We ran DFT (PBEsol) on IrNi2GaB (space group P4/mmm) and found that its theoretical band gap is 0.0 eV.

We ran hybrid DFT (HSE06) on YZnSn₂ (space group P4/nmm) (+0.5% equibiaxial strain in (001)) and found that its lowest optical phonon at the zone centre (negative if imaginary) is 59.48 cm⁻¹.

When Al4AsN3 (space group P3m1) is calculated with DFT (LDA), the energy of formation is -1.3 eV per atom.

When Sc₄PSb₃ (space group Cmmm) is calculated with DFT (PBEsol), the elastic Debye temperature is 330.2 K.